DFT results

| formula | symmetry | system | theory | remark | formation enthalpy [eV] |
|---|---|---|---|---|---|
| FeCo2Ni | P3m1 | neutral Co vacancy (next to 9 Co and 3 Fe), 36-atom cell, from the pure elements | PET-OMat-S (machine-learned potential) | - | 1.83 |
| Ag11CuSn4 | Fmm2, No. 42 | neutral V_Sn center (site 1 of 2), 32-atom supercell, referenced to the pure elements | DFT (r2SCAN) | doubtful | 0.84 |
| NiAl5 | Cmmm | neutral Al vacancy (site 1 of 3), 36-atom cell, Al-rich | MACE-MPA-0 (machine-learned potential) | - | 0.14 |
| Ir2Zn11 | I-43m | neutral Zn vacancy (12-fold site), 26-atom cell, Ir-rich | PET-OMat-S (machine-learned potential) | - | 0.31 |